First-principles data

Calculations on Ti substituting for La in LaCu3S3 (R-3) (1 in 4) with DFT-r2SCAN yield a net spin moment of the cell of 1 μB and a largest spin moment on one atom of 0.966 μB. Calculations on Ti substituting for V in rutile VO2 (P42/mnm) (1 in 8) with DFT-HSE06 yield a net spin moment of the cell of 7 μB and a largest spin moment on one atom of 1.046 μB. With DFT-PBEsol, we obtain for an iron atom occupying a copper lattice site in wurtz-stannite Cu2ZnSiS4 (1 in 8) a net spin moment of the cell of 3 μB and a largest spin moment on one atom of 2.410 μB. Calculations on a neutral iodine-on-tellurium antisite in monoclinic K2TeBr4I2 (C2/m, #12) (36-atom cell) with DFT-r2SCAN yield a net spin moment of the cell of 1 μB and a largest spin moment on one atom of 0.317 μB. With M05-2X, we obtain for a neutral zirconium interstitial in trigonal Hf2ZrS4Se2 (P-3m1, #164) (36-atom cell) (remark: doubtful) a net spin moment of the cell of 0.500 μB and a largest spin moment on one atom of 0.081 μB. Calculations on a neutral nitrogen interstitial in trigonal Sc2InAl3N6 (P-3m1, #164) (48-atom cell) with DFT-PBEsol yield a net spin moment of the cell of 1 μB and a largest spin moment on one atom of 0.162 μB. With DFT-PBEsol, we obtain for an iron atom occupying an aluminum lattice site in cubic TiAl3 (1 in 24) (remark: doubtful) a net spin moment of the cell of 0.767 μB. Calculations on a cadmium atom occupying a copper lattice site in tetragonal Cu2ZnI4 (I-42m, #121) (1 in 10) with N12 (remark: doubtful: the moment doesn't fit the electron count, so bands are partly filled on this k-mesh) yield a net spin moment of the cell of 0.682 μB and a largest spin moment on one atom of 0.180 μB. With DFT-r2SCAN, we obtain for a titanium atom occupying a lutetium lattice site (site 2 of 3) in monoclinic YLuO3 (Cm, #8) (1 in 6) a net spin moment of the cell of 1 μB and a largest spin moment on one atom of 0.744 μB. Calculations on S substituting for P (next to 3 Al and 1 Ga) in GaAl2PSb2 (P3m1) (1 in 6) with r2SCAN+D3(BJ) (remark: doubtful) yield a net spin moment of the cell of 0.375 μB and a largest spin moment on one atom of 0.037 μB. With DFT-r2SCAN, we obtain for an iron atom occupying an aluminum lattice site in sodalite-type Ca4Al6O13 (1 in 12) a net spin moment of the cell of 5 μB and a largest spin moment on one atom of 3.862 μB. With DFT-PBEsol, we obtain for a neutral N vacancy (next to 3 Al and 1 In) in InAl3N4 (Amm2) (32-atom cell) (remark: doubtful) a net spin moment of the cell of 0.497 μB and a largest spin moment on one atom of 0.021 μB. Calculations on a neutral aluminum vacancy (site 2 of 2) in monoclinic Ga2Al3As5 (C2, #5) (40-atom cell) with DFT (LDA) (remark: doubtful: the moment doesn't fit the electron count, so bands are partly filled on this k-mesh) yield a net spin moment of the cell of 0.778 μB and a largest spin moment on one atom of 0.125 μB. With N12, we obtain for a phosphorus atom occupying an oxygen lattice site (next to 1 In and 2 Ta) in wolframite InTaO4 (6.25% P) a net spin moment of the cell of 1 μB and a largest spin moment on one atom of 0.298 μB. With PBEsol+D3(BJ), we obtain for Ga substituting for Zn in BeZnS2 (I-42d) (1 in 8) (remark: doubtful) a net spin moment of the cell of 0.100 μB and a largest spin moment on one atom of 0.025 μB. Calculations on Nb substituting for La in orthorhombic LaGaO3 (Pnma) (1 in 8) with DFT-r2SCAN yield a net spin moment of the cell of 2 μB and a largest spin moment on one atom of 1.514 μB. Calculations on an antimony atom occupying a lead lattice site in orthorhombic YCuPbS3 (Pnma, #62) (1 in 8) with PBEsol0 yield a net spin moment of the cell of 1 μB and a largest spin moment on one atom of 0.546 μB. Calculations on a chromium atom occupying a nickel lattice site in inverse spinel NiFe2O4 (Imma, #74) (1 in 4) with r2SCAN+rVV10 yield a net spin moment of the cell of 48 μB and a largest spin moment on one atom of 4.002 μB. With SOGGA11, we obtain for an antimony atom occupying a tin lattice site (next to 6 Se) in trigonal HfSnS2Se2 (P3m1, #156) (1 in 8) (remark: doubtful: the moment doesn't fit the electron count, so bands are partly filled on this k-mesh) a net spin moment of the cell of 0.554 μB and a largest spin moment on one atom of 0.075 μB. With AM05, we obtain for a manganese atom occupying a molybdenum lattice site in cubic ZrMoZn4 (F-43m, #216) (1 in 4) (remark: doubtful) a net spin moment of the cell of 2.734 μB. Calculations on a neutral Ti-on-Ca antisite in CaPbTi2O6 (Amm2) (40-atom cell) with OFR2 (remark: doubtful: the moment doesn't fit the electron count, so bands are partly filled on this k-mesh) yield a net spin moment of the cell of 1.333 μB and a largest spin moment on one atom of 0.929 μB. Calculations on a neutral silver vacancy in monoclinic CsAgSiAs2 (C2/m, #12) (30-atom cell) with DD-RSH-CAM (remark: doubtful) yield a net spin moment of the cell of 1 μB. With r2SCAN+D3(BJ)-ATM, we obtain for a rhodium atom occupying a gallium lattice site (site 1 of 2) in 2H ε-GaSe (1 in 16) (remark: doubtful) a net spin moment of the cell of 0.222 μB and a largest spin moment on one atom of 0.150 μB. With DFT (LDA), we obtain for P substituting for O (4-fold site) in orthorhombic LaScO3 (Pnma) (1 in 24) a net spin moment of the cell of 1 μB and a largest spin moment on one atom of 0.694 μB.